{"compound": "PbSn2Si", "space_group": "No. 156", "method": "PBEsol", "V/N [Å^3/atom]": 32}
{"compound": "Zn2Be2MgS5", "space_group": "No. 160", "method": "PBEsol+D3(BJ)", "calculated direct band gap [eV]": 2.863}